First-principles data

Task: estimate the transition-state theory on HSE06-D3(BJ)//r2SCAN+rVV10 result for the reaction O-H* + Ta(NtBu)(NMe2)3 → O-Ta(NHtBu)(NMe2)3* (Ta(NtBu)(NMe2)3 = (tert-butylimido)tris(dimethylamido)tantalum) on amorphous SiO₂ surface with an OH density of 4.1 nm⁻² (1.45 nm² supercell, gas pressure 10 Pa) (remark: r2SCAN+rVV10 missed its lab check on sticking probabilities; no saddle was found; one patch of a glass that a learned potential made; the product can fall back, so it assumes a further step that takes 1 s; the reference surface relaxed to a lower form; the slab has a lower form).
Answer: log10 of the net rate per site in s⁻¹ at 150 °C, ignoring competing reactions 4.1, log10 of the net rate per site in s⁻¹ at 250 °C, ignoring competing reactions 4.1, log10 of the net rate per site in s⁻¹ at 350 °C, ignoring competing reactions 1.8 and log10 of the net rate per site in s⁻¹ at 450 °C, ignoring competing reactions -0.8

Q: What does transition-state theory on rev-vdW-DF2//r2SCAN+rVV10 give for the reaction [C2F3O2]* + Ru(tmm)(CO)3 → [C2F3O2]Ru(tmm)(CO)2* + CO (Ru(tmm)(CO)3 = tricarbonyl(trimethylenemethane)ruthenium) at a full inhibitor layer of CF3COOH (bound by CF3COOH + NH2* → C2O2F3* + NH3; 3.4 per nm²), less one molecule per cell, on amorphous Si₃N₄ surface with 4.3 NH₂ nm⁻² and 4.3 NH nm⁻² (1.16 nm² supercell, gas pressure 10 Pa) (remark: not checked against measurements; an unconfirmed saddle; its edge-sharing tetrahedra may be unusually reactive; one patch of a glass that a learned potential made; the separated products may be too high; the slab has a lower form; with estimated vibrations)?
A: The log10 of the net rate per site in s⁻¹ at 150 °C, ignoring competing reactions is -15.9, the log10 of the net rate per site in s⁻¹ at 250 °C, ignoring competing reactions is -12.9 and the log10 of the net rate per site in s⁻¹ at 350 °C, ignoring competing reactions is -10.8.